{"compound": "Mg5 P2 Si1", "space_group": "Cc, No. 9", "method": "r2SCAN+rVV10", "magnetic moment [μB/atom]": 0.0}
{"compound": "Mg1 N4 Ti2 V1", "space_group": "P2/c, No. 13", "method": "r2SCAN meta-GGA", "magnetic moment [μB/atom]": 0.0}
{"compound": "Ba2 Fe1 N1", "space_group": "I4/mcm, No. 140", "method": "r2SCAN meta-GGA", "magnetic moment [μB/atom]": 0.0}
{"compound": "K3PtI", "space_group": "P-6m2", "method": "r2SCAN+rVV10", "magnetic moment [μB/atom]": 0.0}